First-principles data

## the reaction CH3NH* → CH2NH* + H* on Ni/Si-terminated NiSi(010) (axes b < a < c)
RPBE//rev-vdW-DF2 results
remark: the barrier may be too low, as DFT didn't follow the whole path
reaction barrier measured from the adsorbed reactant: 0.82 eV

## amorphous SiO2 with 4.1 OH per nm², etch step (*O)2SiF(OH) + HF(g) + HF(g) → (*O)SiF2(OH) + *OH + HF(g) (HF breaking the Si-O back bond, with a second HF as the proton's relay), at a site where one Si atom starts bonded to F at 1.59, O at 1.59, O at 1.61, O at 1.63 Å, 1.45 nm² cell
transition-state theory on r2SCAN+rVV10 results
remark: this method missed its lab check on barriers; one patch of a glass that a learned potential made; one site of one small amorphous model; the reference surface relaxed to a lower form; the surface is metastable, as it has a lower form
lg(k/s⁻¹) at 25 °C, reactant already adsorbed: -0.9
lg(k/s⁻¹) at 250 °C, reactant already adsorbed: 4.3
lg(k/s⁻¹) at 600 °C, reactant already adsorbed: 7.0

## adsorbed SiH₂Cl on Ru(0001)
rev-vdW-DF2 results
remark: some starts fell apart, so it may be short-lived
adsorbate net charge from Bader charge analysis: 0.14 e
change in work function due to adsorption of one adsorbate per 1.02 nm²: -0.04 eV
highest harmonic vibrational frequency of the adsorbate: 1731 cm-1

## diamond cubic Si [Fd-3m], Hf on Si's site, in its lowest form at each charge
r²SCAN results
relaxation volume in charge state 0: 14.7 Å³
strain derivative of the formation energy in charge state 0 under tensile biaxial strain in the (001) plane: -112 meV/%
dE_f/dε (uniaxial stress ∥ [110], tensile ε > 0, q = 0): -53 meV/%

## a free-standing (110) film of 8 cation layers cut from monoclinic (P21/c) Hf0.5Zr0.5O2, Hf and Zr in alternate planes, with 3 × (O replaced by 2 F) on each face per 38 Å² cell
r2SCAN+rVV10 results
remark: not checked against measurements
mean QTAIM charge of the cations in cation plane 1 from the surface with the higher vacuum level: 2.72 e
mean QTAIM charge of the cations in cation plane 2 from the surface with the higher vacuum level: 2.72 e
mean QTAIM charge of the cations in cation plane 3 from the surface with the higher vacuum level: 2.66 e
mean QTAIM charge of the cations in cation plane 4 from the surface with the higher vacuum level: 2.66 e
mean QTAIM charge of the cations in cation plane 5 from the surface with the higher vacuum level: 2.66 e
mean QTAIM charge of the cations in cation plane 6 from the surface with the higher vacuum level: 2.66 e

## fluorinated monoclinic HfO2(001), with 7.6 bridging F per nm², etch step *HfF2 + *O + HF(g) + HF(g) → *HfF2-F + *O-H + HF(g) (HF splitting its H-F bond over HfF2 and O, with a second HF as the proton's relay), lateral cell area of 1.06 nm²
HSE06-D3(BJ)//r2SCAN+rVV10 results
remark: not checked against measurements; no saddle was found; the barrier from the intact adsorbed state is unknown; the surface is metastable, as it has a lower form
largest cumulative energy rise from any state to a later one on the reaction and desorption pathway: 0.58 eV

## Al3Zr [I4/mmm], Zr vacancy, D023 structure
r²SCAN results
Ω_rel (supercell size: 128 sites): -5.8 Å³

## hexagonal LaPd₂Al₃ [P6/mmm], r2SCAN lattice parameters and atomic positions
HSE results
average Fermi velocity: 8.37 ×10⁵ m/s

## a-In-Zn-O (In:Zn = 1:1) containing an O_i defect, site with a peroxide local minimum at q = 0, O–cation distances 2.16 Å (In) and 2.16 Å (In) at one end, 2.01 Å (Zn) and 2.23 Å (In) at the other, EF = E_VBM + Eg, w.r.t. ½O₂
r²SCAN results
remark: a learned potential made the glass; not checked against measurements, and a related check on crystals missed; a single hole may be bound too weakly; one site in one model
formation energy of the defect in the -1 charge state: 0.25 eV

## reaction W(cyclo[CCHCHCHCHCH])(C6H6)* → W(C6H6)* + cyclo[CCHCHCHCHCH]* on Si-terminated tetragonal WSi2(112)
optB88-vdW//rev-vdW-DF2 results
remark: the same calculation in rev-vdW-DF2 missed its lab check
reaction barrier measured from the adsorbed reactant: 0.14 eV

## amorphous indium gallium zinc oxide (In:Ga:Zn = 3:2:1 in atomic ratio) with interstitial hydrogen, charge state -1, hydroxyl group, O–Ga bonds 1.96 and 2.09 Å, O–Zn bond 2.07 Å, nearest H···O contact 2.06 Å
r²SCAN results
remark: a learned potential made the glass; this method's wavenumbers just missed their lab check
O-H stretching frequency in the harmonic approximation: 3493 cm-1
R_O-H: 0.980 angstrom
Bader charge of H: 0.62 e

## bare W(110), reaction Mo(NtBu)2(NMe2)2 → Mo(NtBu)(NMe2)2* + NtBu* (Mo(NtBu)2(NMe2)2 = bis(tert-butylimido)bis(dimethylamido)molybdenum) at a full inhibitor layer of 3-hexyne (bound by hexyne → C6H9* + ½ H2; 3.4 per nm²), less one molecule per cell,, 1.48 nm² cell, gas at 10 Pa
transition-state theory on r2SCAN+rVV10 results
remark: not checked against measurements; from a constrained structure, not a true saddle; with estimated vibrations
base-10 logarithm of the Arrhenius A factor for reaction from the adsorbed precursor state in s⁻¹ at 250 °C: 9.2
log10 of the rate constant from the adsorbed state in s⁻¹ at 250 °C: -38.7

## gaseous acetic acid (AcOH), C atom (bonded to 3 H and C), free molecule
HSE06 ΔSCF on r2SCAN+rVV10 geometries results
C 1s CEBE (vs. vacuum, calibrated to one measured line): 291.61 eV
C 1s core-level shift with respect to C bound to 4 H atoms in gaseous CH₄: 0.77 eV

## SiH₃SiH₂* on Si-terminated CoSi₂(111) precovered by CO* at 3.6 nm⁻², simulation cell of 1.12 nm² in the surface plane
rev-vdW-DF2 results
nearest-neighbour Si_ads–Co_surf distance: 2.37 angstrom
shortest bond from adsorbate Si to surface Si: 2.83 angstrom
longest Si-H bond length in the adsorbate: 1.51 angstrom
Si–Si bond distance in the adsorbate: 2.38 angstrom

## gaseous PbF4, name: lead tetrafluoride
ωB97X-D3(BJ) results
zero-point vibrational energy (ZPVE): 0.192 eV
harmonic wavenumber of the lowest-frequency vibration: 108 cm-1
highest harmonic vibrational frequency: 614 cm-1

## (0001) surface of β-Si₃N₄ covered by 6.0 NH₂ and 6.0 NH per nm², reaction N-SiH(NMe2)2* + H → N-SiH(NMe2)(NMeCH2)* + H2 (hydrogen abstraction by a radical; following N-H* + SiH(NMe2)3 → N-SiH(NMe2)2* + HNMe2; the grafted Si is bonded to one NH of the surface), 1.50 nm² slab cell
r2SCAN+rVV10 results
remark: not checked against measurements
barrier height referenced to the adsorbed state: 0.00 eV
ΔETS with reactants at infinite separation as reference: -0.11 eV
Ea,rev (from adsorbed products): 0.54 eV
max(Ej − Ei) over all states i and later states j of the reaction path, including the desorbed state: 0.03 eV